PBEsol predicts that ordered Sc₀.₆Al₀.₄N (C2/m, No. 12) has a bulk modulus of 224 GPa.